{"formula": "w-aluminium nitride", "case": "Y–H complex (Y_Al–H_i), charge 0, spin 1/2, about Cs symmetry, nucleus: N with 4 Al at 1.88 to 1.91 Å, 2.27 Å from the atom with the most spin", "xc": "HSE06", "remark": "this charge is never the stable one", "principal ¹⁴N hyperfine value (smallest in size) [MHz]": 6.68, "principal ¹⁴N hyperfine value (middle in size) [MHz]": 6.76, "principal ¹⁴N hyperfine value (largest in size) [MHz]": 18.3, "core-polarization part of the isotropic ¹⁴N hyperfine coupling [MHz]": -3.56}